[r²SCAN with HSE06 band edges] Ga3AlN4 in Cm, No. 8, O-on-N substitution, 2a site, fractional coordinates 0.44, 0, 0.77, growth limit where the defect forms most readily (remark: further charges may be stable): formation energy with Fermi level at valence band top (charge +1) = -1.45 eV, formation energy with Fermi level at valence band top (charge 0) = 2.24 eV, formation energy with Fermi level at valence band top (charge -1) = 6.72 eV
[r²SCAN with HSE06 band edges] Cu2HfTe2Se in C2/m, No. 12, Cu-on-Hf antisite, growth conditions giving the lowest defect formation energy (remark: further charges may be stable): formation energy with Fermi level at valence band top (charge -1) = 1.82 eV, formation energy with Fermi level at valence band top (charge -2) = 1.90 eV, formation energy with Fermi level at valence band top (charge -3) = 2.77 eV
[r²SCAN with HSE06 band edges] La3CoWO6S3 in P6_3/m, No. 176, vacancy on the Co sublattice, growth conditions giving the lowest defect formation energy: formation energy with Fermi level at valence band top (charge +1) = 0.28 eV, formation energy with Fermi level at valence band top (charge -1) = 1.68 eV, formation energy with Fermi level at valence band top (charge -3) = 3.53 eV
[r²SCAN with HSE06 band edges] Ba2BN2F in Pnma, No. 62, La-on-Ba substitution, Wyckoff 4c, x = 0.03, y = 0.25, z = 0.17, in the chemical potential limit that most favors the defect: formation energy with Fermi level at valence band top (charge +1) = -2.42 eV
[r²SCAN+rVV10 with HSE06 band edges] Ge4Se3S in P-1, No. 2, Ga-on-Ge substitution, Wyckoff 2i, x = 0.24, y = 0.87, z = 0.38, growth conditions giving the defect its lowest formation energy: formation energy with Fermi level at valence band top (charge +1) = 0.87 eV, formation energy with Fermi level at valence band top (charge 0) = 1.18 eV, formation energy with Fermi level at valence band top (charge -1) = 1.63 eV
[r²SCAN+rVV10 with HSE06 band edges] SiSe2 in I4/mcm, No. 140, F-on-Se substitution, growth conditions giving the lowest defect formation energy: formation energy with Fermi level at valence band top (charge +1) = 1.10 eV, formation energy with Fermi level at valence band top (charge 0) = 1.70 eV, formation energy with Fermi level at valence band top (charge -1) = 3.46 eV
[r²SCAN+rVV10 with HSE06 band edges] Ta6O13(TeO3)2 in P6_3/m, No. 176, Tm-on-Te substitution, growth conditions giving the lowest defect formation energy: formation energy with Fermi level at valence band top (charge +3) = -3.52 eV, formation energy with Fermi level at valence band top (charge +2) = -1.73 eV, formation energy with Fermi level at valence band top (charge +1) = -1.08 eV, formation energy with Fermi level at valence band top (charge 0) = 1.84 eV, formation energy with Fermi level at valence band top (charge -1) = 3.04 eV
[r²SCAN with HSE06 band edges] monoclinic Ba2BiSbO6, N-on-O substitution, Wyckoff 8j, (x, y, z) = (0.03, 0.27, 0.3), defect E_f minimized over growth conditions: formation energy with Fermi level at valence band top (charge +1) = 3.44 eV, formation energy with Fermi level at valence band top (charge 0) = 3.49 eV, formation energy with Fermi level at valence band top (charge -1) = 4.18 eV